First-principles data

r²SCAN+rVV10 (on a learned potential's structures, which DFT didn't relax again where its forces were small, with any size correction from that potential's own relaxations) predicts that tetragonal Te2 V3 [I4/mmm] has a hydrogen interstitial migration energy along the most favorable pathway of 0.27 eV.

r²SCAN predicts that the (120) orthorhombic Ge2 Ni1 Pt1 surface [Pmn2_1] (spin-paired calculation) has a γ_surf of 1.2 J/m^2.

r²SCAN+rVV10 gives the (0001) surface of Hf2GeTe2 [P-3c1] a γ_surf of 0.2 J/m^2.

the study of adsorption in HSE06 (starting from r²SCAN's structures) gives the (121) orthorhombic Al1 Ca1 Nd1 O4 surface [Pnma] a HSE06-calculated hydrogen adsorption energy ΔE_H of -0.21 eV.

an optimally tuned hybrid (PBE-based) gives monoclinic Bi1 K1 O2 [C2/c] a tuned short-range exact-exchange mixing parameter of 21.2 % and a mean-square spread of the Wannier orbital chosen for optimal tuning of 1.14 Å².

r²SCAN gives orthorhombic Cu5 Gd3 [Cmcm] (remark: the magnetic order is undecided) a maximum local magnetic moment of 7.21 μ_B, a saturation magnetisation μ_0M_s of 0.00 T, an absolute DOS spin polarization at E_F of 0.00 % and a min(E_non-FM) − E_FM of -9 meV per magnetic atom.

r²SCAN gives tetragonal F12 Mg1 Ta2 [I4_1/amd] a mean atomic volume of 17 Å³/atom.

HSE gives monoclinic Ga1 H4 In1 P4 Zn1 [Pc] a formation enthalpy of -0.2 eV atom⁻¹.

r²SCAN+rVV10 predicts that GaSCl [R3m] has a modulus of rigidity of 17 GPa and a Young's modulus E of 43 GPa.

r²SCAN gives the (0001) trigonal Li2 N2 Zr1 surface [P-3m1] an ionization energy of 2.4 eV.

r²SCAN predicts that orthorhombic Ca1 Ir2 Sn1 [Cmcm] has a formation enthalpy of -0.4 eV atom⁻¹.

r²SCAN predicts that ZnBe2S3 [Cc] has a formation enthalpy of -1.1 eV atom⁻¹.